Computed values

compound; case; functional; remark; result
α-cristobalite SiO2(101) with 4.9 single silanols per nm²; "reaction O-AlEt2* + H2O2 → O-AlEt(OOH)* + C2H6 (co-reactant's ligand exchange; following O-H* + AlEt3 → O-AlEt2* + C2H6; the grafted Al is bonded to one O and one OH of the surface), 1.63 nm² cell"; r2SCAN+rVV10; this method missed its lab check on barriers; "intrinsic activation energy (adsorbed state to transition state) 0.67 eV; barrier height measured from the separated reactants -0.27 eV; reverse activation energy relative to the adsorbed products 1.12 eV"
Ge(110), with one H on each top Ge atom; "etch step (*Ge)(*GeH)GeF2 + HF(g) → (*GeH)GeF3 + *GeH (HF breaking the Ge-Ge back bond; once the site has reacted with 1 HF), 1.36 nm² cell"; HSE06-D3(BJ)//r2SCAN+rVV10 with a ωB97M-V cluster correction; "r2SCAN+rVV10 missed its lab check on barriers; a higher saddle may lie on the way"; "barrier height ΔE‡ above the adsorbed pre-reaction complex 1.81 eV; energy of the transition state with respect to the infinitely separated reactants 1.48 eV; Ea,rev 2.05 eV"